First-principles data

Formula & Symmetry & Case & Method & Result \\
\hline
La$_5$CuBi$_3$ & P6$_3$/mcm, hexagonal & Ag-on-Cu substitution, site fraction 1/4 & GAM & N(E) within ~0.4 eV of E$_F$ 1.403 states/eV per atom \\
MgLaSn & P4/nmm, tetragonal & neutral Mg on the Sn site, 24 atoms per supercell & DFT-PBEsol & N(E) within ~0.4 eV of E$_F$ 0.768 states/eV per atom \\
ZnCr2Te4 & Fd-3m & neutral Zn-on-Cr antisite, 28-atom cell & DFT-PBEsol & N(E) within ~0.4 eV of E$_F$ 0.284 states/eV per atom; spin polarization around the Fermi energy 45.07 %; net spin magnetic moment per cell 20.27 μ_B; largest on-site spin moment 3.010 μ_B \\
Ca$_2$In$_8$Sn & Cmmm, orthorhombic & Sr-on-Ca substitution, site fraction 1/6 & DFT-HSE06 & N(E) within ~0.4 eV of E$_F$ 0.438 states/eV per atom \\